Computed values

an independent-particle absorption spectrum (r2SCAN, shifted to HSE06's gap) gives Zn3Ge2Te5 (space group R3m, rhombohedral) a Δn at 589 nm of 0.416 and an index of refraction n for 589 nm light of 4.76.